Calculated properties

monoclinic ZrTiN₂O (space group C2/m, No. 12) by r2SCAN meta-GGA -> volume 12.2 Å³ per atom